Calculated properties

## orthorhombic Sr2PtCuIn4 in #38
DFT-r2SCAN results
states at the Fermi level: 0.40 per eV per atom